- 2×1-reconstructed clean Si(001) surface at −1.5% biaxial in-plane strain, reaction SiH4(g) → SiH3* + H* (dissociative adsorption) at the two atoms of one dimer (bare Si and bare Si), cell cross-section 2.29 nm² parallel to the surface: r2SCAN+rVV10 (remark: not checked against measurements) binding energy before reaction (negative if bound) -0.41 eV, overall reaction energy, from the separated reactants to the product -2.24 eV
- OH-terminated α-cristobalite SiO$_2$(101), 4.9 single SiOH/nm², reaction O-SiH2I* + H2O → O-SiH2(OH)* + HI (co-reactant's ligand exchange; following O-H* + SiH2I2 → O-SiH2I* + HI; the grafted Si is bonded to one O of the surface), cell cross-section 1.63 nm² parallel to the surface: ωB97M-V//r2SCAN+rVV10 (remark: not checked against measurements) binding energy before reaction (negative if bound) -0.68 eV, reaction energy from separated reactants to separated products -0.45 eV, energy change from separated reactants to products still adsorbed on the surface -0.72 eV, product desorption energy 0.27 eV